When NaCaSb (space group Pnma, orthorhombic) is calculated with derived from the RPA on a second structure type (on r2SCAN's orbitals), the absolute RPA energy difference from the ZrBeSi-type form is 11 meV per atom. We ran derived from the RPA on a second structure type (on r2SCAN's orbitals) on NaSrSb (space group F-43m, cubic) (type: ZrBeSi) and found that its absolute RPA energy difference from the ZrBeSi-type form is 15 meV per atom.